Compound & Space group & System & Theory & Remark & Result \\
\hline
Ru2NiGe2Si & #156 & at 12 GPa & optB88-vdW & - & density of states N(E) averaged over approximately EF ± 0.2 eV 0.937 states/eV per atom \\
ZrNbAg2 & #38 & - & PBEsol & - & density of states N(E) averaged over approximately EF ± 0.2 eV 0.955 states/eV per atom; average Fermi velocity 3.092 10⁵ m/s \\
Sb5Sn & #155 & - & PBEsol & - & density of states N(E) averaged over approximately EF ± 0.2 eV 0.553 states/eV per atom \\
beta-molybdenum diboride & - & - & SCAN & - & density of states N(E) averaged over approximately EF ± 0.2 eV 0.300 states/eV per atom \\
HfNb2CN2 & #156 & +2% biaxial strain in the (11-20) plane, other dimensions held & PBE & - & density of states N(E) averaged over approximately EF ± 0.2 eV 0.448 states/eV per atom \\
MgCuOS & #47 & - & PBE & doubtful & density of states N(E) averaged over approximately EF ± 0.2 eV 0.305 states/eV per atom \\
AuBi3 & P4/mmm & at 3 GPa & PBEsol & - & density of states N(E) averaged over approximately EF ± 0.2 eV 0.454 states/eV per atom; average Fermi velocity 11.13 10⁵ m/s \\
NbAl & #65 & - & rev-vdW-DF2 & - & density of states N(E) averaged over approximately EF ± 0.2 eV 0.465 states/eV per atom \\
B2 MnNi & - & - & LDA & - & density of states N(E) averaged over approximately EF ± 0.2 eV 0.946 states/eV per atom; average Fermi velocity 3.154 10⁵ m/s; spin polarisation near the Fermi level -42.44 %; Hill shear modulus 56.69 GPa; Young's modulus (Voigt–Reuss–Hill average) 154.8 GPa; stiffness matrix element C11 214.3 GPa \\
InAlAsSb & P3m1 & -3% uniaxial strain along [11-20] & LDA & - & density of states N(E) averaged over approximately EF ± 0.2 eV 0.062 states/eV per atom; strain energy Es 5.728 meV/atom; axial stress under uniaxial loading (tensile positive) -2.221 GPa \\
NbMo2S3Se3 & P3m1 & - & PBE+D3(BJ) & - & density of states N(E) averaged over approximately EF ± 0.2 eV 0.284 states/eV per atom \\
HfZrBi2Br2 & - & 2D sheet, +1% biaxial strain in its plane & r2SCAN & - & density of states N(E) averaged over approximately EF ± 0.2 eV 0.474 states/eV per atom \\
Nb2SiC & #123 & +2% biaxial strain in the (001) plane & r2SCAN & - & density of states N(E) averaged over approximately EF ± 0.2 eV 0.521 states/eV per atom; average Fermi velocity 5.859 10⁵ m/s \\
Ta2WMoC4 & Amm2 & -3% biaxial strain in the (010) plane & r2SCAN & - & density of states N(E) averaged over approximately EF ± 0.2 eV 0.589 states/eV per atom; average in-plane normal stress (+ tensile, − compressive) -25.19 GPa \\
AuAlO2 & #123 & - & rVV10 & doubtful: the average over energy may be far from the value at the Fermi level itself, and can even change the other way & density of states N(E) averaged over approximately EF ± 0.2 eV 0.436 states/eV per atom \\
TaTiN2 & #44 & - & SCAN & - & density of states N(E) averaged over approximately EF ± 0.2 eV 0.645 states/eV per atom; average Fermi velocity 2.540 10⁵ m/s \\